Task: estimate the r2SCAN result for interstitial hydrogen in amorphous indium tin zinc oxide (In:Sn:Zn = 4:1:1) (charge -1, with H bonded to In at 1.75 Å, In at 1.91 Å, and 2.59 Å from the nearest O) (remark: a learned potential made the glass; this method's wavenumbers just missed their lab check).
Answer: top harmonic frequency among the H vibrations 1805 cm⁻¹ and H Bader charge -0.38 e